Computed values

[PBEsol+DMFT] Fe2Co5Ni in I4/mmm, -2% uniaxial strain along [001]: largest lasting moment of a d shell in the paramagnet = 1.893 μB, largest instantaneous moment of a d shell = 2.407 μB
[PBEsol+DMFT] MnSeTe in P3m1: largest lasting moment of a d shell in the paramagnet = 3.271 μB, largest instantaneous moment of a d shell = 3.485 μB
[PBEsol+DMFT] Fe3Co in Immm: largest lasting moment of a d shell in the paramagnet = 2.115 μB, largest instantaneous moment of a d shell = 2.520 μB
[PBEsol+DMFT] SnCoRu2 in F-43m, no. 216, keeping the Fe2CoSn lattice: largest lasting moment of a d shell in the paramagnet = 0.866 μB, largest instantaneous moment of a d shell = 1.601 μB, mass enhancement of the quasiparticles = 2.079
[PBEsol+DMFT] CuNd2O4 in I4/mmm, no. 139, at 1.5 GPa: largest lasting moment of a d shell in the paramagnet = 0.174 μB, largest instantaneous moment of a d shell = 0.765 μB, mass enhancement of the quasiparticles = 1.687
[PBEsol+DMFT] CrO in P42/mmc, no. 131, -2.4% biaxial strain in (001), no Poisson relaxation: largest lasting moment of a d shell in the paramagnet = 3.678 μB, largest instantaneous moment of a d shell = 3.777 μB
[PBEsol+DMFT] Zr8V3CrIr4 in Pm-3m: largest lasting moment of a d shell in the paramagnet = 1.929 μB, largest instantaneous moment of a d shell = 2.547 μB
[PBEsol+DMFT] Al3Co2Fe3 in R3m, no. 160, at 6 GPa: largest lasting moment of a d shell in the paramagnet = 2.225 μB, largest instantaneous moment of a d shell = 2.543 μB
[PBEsol+DMFT] GaMn6Ge in P4/mmm, no. 123, biaxially strained by -1% in the (100) plane: largest lasting moment of a d shell in the paramagnet = 2.828 μB, largest instantaneous moment of a d shell = 3.200 μB
[PBEsol+DMFT] AlMnCl6 in C2/m, no. 12: largest lasting moment of a d shell in the paramagnet = 4.051 μB, largest instantaneous moment of a d shell = 4.139 μB
[PBEsol+DMFT] B20 RuGe: largest lasting moment of a d shell in the paramagnet = 0.078 μB, largest instantaneous moment of a d shell = 1.468 μB
[PBEsol+DMFT] Ni2Pt2CoMo3 in Pmmm, no. 47: largest lasting moment of a d shell in the paramagnet = 0.515 μB, largest instantaneous moment of a d shell = 1.788 μB, mass enhancement of the quasiparticles = 1.407
[PBEsol+DMFT] Mo7Mn in P4/mmm, no. 123, biaxially strained by -0.8% in the (100) plane: largest lasting moment of a d shell in the paramagnet = 1.371 μB, largest instantaneous moment of a d shell = 2.420 μB, mass enhancement of the quasiparticles = 1.708
[PBEsol+DMFT] Pt6FeW in P4/mmm, no. 123: largest lasting moment of a d shell in the paramagnet = 2.802 μB, largest instantaneous moment of a d shell = 2.908 μB
[PBEsol+DMFT] Rh2MnLu in Pmmm, no. 47: largest lasting moment of a d shell in the paramagnet = 4.000 μB, largest instantaneous moment of a d shell = 4.097 μB
[PBEsol+DMFT] VS2 in P42/mnm, no. 136: largest lasting moment of a d shell in the paramagnet = 0.408 μB, largest instantaneous moment of a d shell = 1.827 μB, mass enhancement of the quasiparticles = 1.415